{"compound": "CaAg8Zn4", "space_group": "I4/mmm", "method": "DFT-r2SCAN", "ΔH_f [eV/atom]": -0.14}
{"compound": "Se3Sr", "space_group": "Aea2, no. 41", "method": "r2SCAN+rVV10", "Se 4p electron count per atom (filled states)": 4.5, "barycentre of the filled part of the Se 4p band referenced to the valence band edge E_v [eV]": -3.37}